Simulation summary

C₁₁H₁₂FIN₄O₃ (space group #1) by r2SCAN+D3(BJ) => energy of formation -0.30 eV/atom
VCrB₂ (space group #8) by SevenNet-0 (machine-learned potential) => energy of formation -0.75 eV/atom
Ag₂BiTlSe₄ (space group #12) by PET-OMat-S (machine-learned potential) => energy of formation -0.20 eV/atom
HgGaAlSe3Te (space group P1) by MS0 => energy of formation -0.58 eV/atom
Sn2V2STe7 (space group P3m1) by rev-vdW-DF2 => energy of formation -0.17 eV/atom
WCrO₆, sheet by PBEsol => energy of formation -1.81 eV/atom
Na6HgSn2 (space group C2/m) by r2SCAN => energy of formation -0.26 eV/atom
Mn₃SnN (space group #63) by PBEsol => energy of formation -0.15 eV/atom
CoAgNi4Al8 (space group P2/m) by r2SCAN => energy of formation -0.49 eV/atom
Nb5Se4 (space group I4/m) by PBEsol => energy of formation -0.77 eV/atom
SrCaMgSi₇ (space group #115) by PET-OMat-S (machine-learned potential) => energy of formation -0.08 eV/atom
InGa₃N₃Sb (space group #156) by LDA (remark: doubtful: it includes the strain energy of another functional's geometry) => energy of formation -0.21 eV/atom
HfAgZn₂ (space group #225) by r2SCAN => energy of formation -0.07 eV/atom
MnAs2O6 (space group P-31m) by PBEsol => energy of formation -1.38 eV/atom
Ca₃BeN₂O (space group #123) by MACE-MPA-0 (machine-learned potential) => energy of formation -1.58 eV/atom
Na₂SrSnSe₄ (space group #121) by HSE06 (remark: doubtful: it includes the strain energy of another functional's geometry) => energy of formation -1.20 eV/atom
In₂STe₂ (space group #44) by mBEEF => energy of formation -0.47 eV/atom
Sr₄SnGeO₈ (space group #65) by PBEsol => energy of formation -2.53 eV/atom
Au₂Sn₃Pb (space group #224) by LDA (remark: doubtful: it includes the strain energy of another functional's geometry) => energy of formation -0.10 eV/atom
TiGa₇ (space group #225) by HSE06 => energy of formation -0.07 eV/atom
Ta₂Cr₃Ru (space group #166) by PET-OMat-S (machine-learned potential) => energy of formation -0.13 eV/atom
TiNbC (space group #156), ordered P3m1 structure with 25% unlike-atom pairs by r2SCAN => energy of formation -0.67 eV/atom
LuSeO₃F (space group #2) by PBEsol => energy of formation -2.38 eV/atom
GdTaS₄ (space group #15) by PBEsol => energy of formation -1.39 eV/atom
Ba₃As₂Sb (space group #189) by PET-OMat-S+D3(BJ) (machine-learned potential) => energy of formation -0.98 eV/atom
BaSrO₄ (space group #12) by PBEsol+D3(BJ) => energy of formation -2.03 eV/atom
Ge₂TeSe (space group #123) by rev-vdW-DF2 => energy of formation -0.13 eV/atom
Na4Li4HfTiO8 (space group P-1) by r2SCAN => energy of formation -2.53 eV/atom
Ta₂Ni₂Au (space group #127) by AM05 (remark: doubtful: it includes the strain energy of another functional's geometry) => energy of formation -0.20 eV/atom
Cs₃Au₂I (space group #15) by HSE06 => energy of formation -0.75 eV/atom
Na2PbGe2Te4 (space group C2/m) by SevenNet-0 (machine-learned potential) => energy of formation -0.43 eV/atom
InB₂As₃ (space group #176) by LDA (remark: doubtful: it includes the strain energy of another functional's geometry) => energy of formation 0.49 eV/atom